DFT results

Compound, Space group, Theory, Result
CdGa4P4S, R3m, r2SCAN meta-GGA, harmonic average of the effective mass of holes over crystal directions 0.263 m₀
ordered Mg0.5Zn0.5LaIn, Immm, r²SCAN+SOC, density of states N(E) averaged over approximately EF ± 0.2 eV 0.874 states/eV per atom